[r2SCAN] AlHf2V [P4/mmm, No. 123]: electron occupation of the 5d subshell per hafnium atom = 3.2, normalized first moment of the occupied Hf 5d projected density of states about EF = -2.00 eV, electron occupation of the 3d subshell per vanadium atom = 3.8, normalized first moment of the occupied V 3d projected density of states about EF = -1.54 eV, electron occupation of the 3p subshell per aluminum atom = 2.4, normalized first moment of the occupied Al 3p projected density of states about EF = -2.81 eV
[r2SCAN] Fe5MnTi6 [Cmmm, No. 65]: color coordinate L* = 82, CIELAB a* = 0.00, CIELAB b* = -1, C*ab = 1
[r2SCAN] CNSbSc3 [P-3m1, No. 164]: imaginary part of the dielectric constant due to interband transitions at 3 eV = 8.8, imaginary part of the dielectric constant due to interband transitions at 5 eV = 7.6
[r2SCAN] VZn13 [C2/m, No. 12]: mean atoms-in-molecules (AIM) basin volume for V = 11.0 Å³, mean atoms-in-molecules (AIM) basin volume for Zn = 15.0 Å³